Simulation summary

Experimentally, SiS2 (Ibam) has a formation enthalpy of -250.6 kJ/mol (298 K). We ran PBEsol on SiS2 (silicon(IV) sulfide) (space group P42/nmc) and found that its enthalpy of formation is -0.6 eV atom⁻¹.
When a (221) slab of Nb4PtZn2 (space group Cmmm) is calculated with r2SCAN, the E_vac − E_F is 4.2 eV.
When a (10-1) slab of Hf2O2SSe (space group P21) is calculated with r2SCAN, the surface energy is 0.9 J/m².
When monoclinic digallium trisulfide (carriers: holes) is calculated with HSE06 with spin-orbit coupling where it matters, averaged at 300 K, over all directions, the direction-averaged hole mass from HSE06 is 1.35 m_e.
Experimentally, SrO2 (I4/mmm) has a formation enthalpy of -156.4 kcal/mol (single crystal, 298 K). We ran HSEsol on SrO2 (space group C2/c) and found that its enthalpy of formation is -2.0 eV atom⁻¹.
When As2Sc5 (space group Cmcm) is calculated with r2SCAN, the shear modulus G is 56 GPa and the Young's modulus (Y) is 136 GPa.
When Al3HgLiO12Si3 (space group P-1) is calculated with r2SCAN, the volume per atom is 10 Å³/atom.
We ran r2SCAN on LiNaO (space group P4/nmm) and found that its calculated band gap is 4.2 eV.
We ran r2SCAN+rVV10 on Br6SnV2 (space group P2/m) and found that its theoretical density is 4.41 g/cm^3 and its cohesive energy E_c is 3.52 eV atom⁻¹.
When BFe2O6Rh (space group Pna21) is calculated with r2SCAN+U, the volume per atom is 10 Å³/atom.
When ordered CdSe0.75S0.25 (space group Pmn21) is calculated with HSE06+D3, the total magnetic moment per atom is 0.0 μ_B/atom.
We ran r2SCAN+rVV10 on a (001) slab of LaSbTe (space group P4/nmm) and found that its E_vac − E_F is 5.5 eV.